Calculated properties

With PET-OMat-S (machine-learned potential), we obtain for Nb3BeTa2 (R-3m, No. 166) an isotropic shear modulus μ (Hill approximation) of 42.89 GPa, a modulus of elasticity (Hill average) of 118.3 GPa, a C11 of 218.7 GPa, a C12 of 137.2 GPa, a C13 of 133.3 GPa and a C33 of 220.2 GPa.
With DFT-LDA, we obtain for ZnHg3Se4 (I-42m, No. 121) an isotropic shear modulus μ (Hill approximation) of 18.01 GPa, a modulus of elasticity (Hill average) of 49.14 GPa, a C11 of 73.90 GPa, a C12 of 53.67 GPa, a C13 of 53.62 GPa and a C33 of 73.45 GPa.
Calculations on GaAg2ZnBa (I4mm, No. 107) with PET-OMAD-S (machine-learned potential) yield an isotropic shear modulus μ (Hill approximation) of 16.41 GPa, a modulus of elasticity (Hill average) of 44.76 GPa, a C11 of 93.63 GPa, a C12 of 24.19 GPa, a C13 of 46.98 GPa and a C33 of 70.50 GPa.
Calculations on PdNiCuAl (I-4m2) with MACE-MPA-0 (machine-learned potential) yield an isotropic shear modulus μ (Hill approximation) of 45.55 GPa, a modulus of elasticity (Hill average) of 124.4 GPa, a C11 of 203.1 GPa, a C12 of 105.2 GPa, a C13 of 150.1 GPa and a C33 of 174.3 GPa.
With PET-OMat-S (machine-learned potential), we obtain for Y4ZnGa3 (P4/mmm) an isotropic shear modulus μ (Hill approximation) of 27.74 GPa, a modulus of elasticity (Hill average) of 72.57 GPa, a C11 of 120.9 GPa, a C12 of 11.18 GPa, a C13 of 56.69 GPa and a C33 of 75.99 GPa.
Calculations on SnMgF6 (P312, No. 149) with PET-MAD-S 1.6 (machine-learned potential) yield an isotropic shear modulus μ (Hill approximation) of 39.24 GPa, a modulus of elasticity (Hill average) of 94.87 GPa, a C11 of 87.61 GPa, a C12 of 26.71 GPa, a C13 of 37.19 GPa and a C33 of 120.2 GPa.
Calculations on K3RbPo2 (P-4m2, No. 115) with PET-MAD-S 1.6 (machine-learned potential) yield an isotropic shear modulus μ (Hill approximation) of 6.57 GPa, a modulus of elasticity (Hill average) of 16.67 GPa, a largest normal-mode wavenumber at the simulation cell's Brillouin-zone center of 143.4 cm-1, a formation energy referenced to the Fm-3m phases of K2Po and Rb2Po of 6.672 meV per atom, a νH of 0.269 and a polycrystalline longitudinal sound velocity of 2.454 km/s.
With SevenNet-l3i5 (machine-learned potential), we obtain for Al4CuTi (Cmmm, No. 65) an isotropic shear modulus μ (Hill approximation) of 37.64 GPa, a modulus of elasticity (Hill average) of 98.45 GPa, a νH of 0.308, a polycrystalline longitudinal sound velocity of 6.340 km/s, a polycrystalline shear wave velocity of 3.341 km/s and an elastic Debye temperature θD of 424.3 K.